Calculated properties

Within PBEsol, substitutional As on the Ga site in B2 CoGa (on 1 of 16 sublattice sites) is found to have a substitution energy of 0.96 eV. Substitutional F on the S site (6-fold site) in Nb3S4 (P63/m, no. 176) (on 1 of 16 sublattice sites) was studied in HSE06, where its substitution energy equals -0.48 eV. Within PET-OMat-S (machine-learned potential), substitutional Zr on the Hf site in Ba2HfLaO6 (C2/m, no. 12) (on 1 of 4 sublattice sites) is found to have a substitution energy of 0.43 eV. Within TM, Pb substituting for Sr (10-fold site) in SrRuO3 (C2221) (1 in 8) (remark: doubtful: it includes the strain energy of another functional's geometry) is found to have a substitution energy of 4.15 eV. Substitutional Sc on the Sr site in SrWO4 (strontium tungstate) (C2/c, no. 15) (on 1 of 4 sublattice sites) was studied in WC (remark: doubtful: it includes the strain energy of another functional's geometry), where its substitution energy equals 1.76 eV. Within r2SCAN+SOC, substitutional Sc on the Ca site (6-fold site) in Ca3Cu2 (P4/mbm, no. 127) (on 1 of 18 sublattice sites) (remark: doubtful: it includes the strain energy of another functional's geometry) is found to have a substitution energy of 0.22 eV. Within MACE-MPA-0 (machine-learned potential), In substituting for Sn in Au7Ag3Sn2 (P2/m) (1 in 4) (remark: doubtful) is found to have a substitution energy of -0.15 eV. Substitutional Ga on the Sn site (next to 2 Si and 2 Sn) in GeSi11Sn2 (P1, no. 1) (on 1 of 4 sublattice sites) was studied in SevenNet-l3i5 (machine-learned potential), where its substitution energy equals -0.61 eV. Substitutional Ge on the As site (site 3 of 7) in Al2As7GaIn4 (Cm, no. 8) (on 1 of 21 sublattice sites) was studied in PET-MAD-S 1.6 (machine-learned potential), where its substitution energy equals 1.51 eV. Substitutional Ba on the Sr site in IrSrZn2 (R3m, no. 160) (on 1 of 8 sublattice sites) was studied in PBEsol, where its substitution energy equals 0.05 eV. Within r2SCAN, substitutional Se on the Sb site (site 1 of 3) in As4Ga7Sb3 (P1, no. 1) (on 1 of 6 sublattice sites) (remark: doubtful) is found to have a substitution energy of -0.08 eV. Cd substituting for Ga in LaRu2Ga2B (P4/mmm) (1 in 8) was studied in r2SCAN, where its substitution energy equals 1.25 eV. In substituting for Zn in MgNi4Zn (F-43m) (1 in 4) was studied in LDA (remark: doubtful: it includes the strain energy of another functional's geometry), where its substitution energy equals -0.06 eV. Within r2SCAN, substitutional Ga on the Ge site in Al3Ge2Sc3Zn (P31m, no. 157) (on 1 of 6 sublattice sites) is found to have a substitution energy of 0.23 eV. Substitutional Si on the As site in As2BaO8Ti (C2/m, no. 12) (on 1 of 8 sublattice sites) was studied in N12 (remark: doubtful: it includes the strain energy of another functional's geometry), where its substitution energy equals -2.46 eV. Cr substituting for Mn in MnBiAsO5 (P-1) (1 in 4) was studied in HSE06, where its substitution energy equals 0.38 eV. Within HSE06, B substituting for Si in Cu2ZnSiS2Se2 (Fmm2) (1 in 4) (remark: doubtful: it includes the strain energy of another functional's geometry) is found to have a substitution energy of 1.77 eV. Within rVV10, substitutional N on the S site (site 2 of 3) in PdS6Ta2 (C2/m, no. 12) (on 1 of 18 sublattice sites) is found to have a substitution energy of 2.00 eV. Substitutional Re on the Ta site in β-lithium orthotantalate (on 1 of 4 sublattice sites) was studied in vdW-DF2 (remark: doubtful: it includes the strain energy of another functional's geometry), where its substitution energy equals 5.98 eV. Within r2SCAN+rVV10+SOC, substitutional Sn on the Si site in Pt3Si (Pnma, no. 62) (on 1 of 8 sublattice sites) (remark: doubtful: it includes the strain energy of another functional's geometry) is found to have a substitution energy of 1.36 eV. Within PBEsol, substitutional Ru on the Ir site in InIr4Se8 (I-4m2, no. 119) (on 1 of 8 sublattice sites) is found to have a substitution energy of 0.11 eV. Within HSE06, substitutional Nb on the Ta site in Pd2RuTa (P4/mmm, no. 123) (on 1 of 8 sublattice sites) (remark: doubtful: it includes the strain energy of another functional's geometry) is found to have a substitution energy of 0.31 eV. Within r2SCAN, substitutional Mo on the Ti site in GaMg2Ti (P4/mmm, no. 123) (on 1 of 8 sublattice sites) is found to have a substitution energy of 0.87 eV. Within r2SCAN+D3(BJ), Ta substituting for Sc (8-fold site) in Sc4AgZnGa2 (R-3m) (1 in 16) is found to have a substitution energy of 1.74 eV.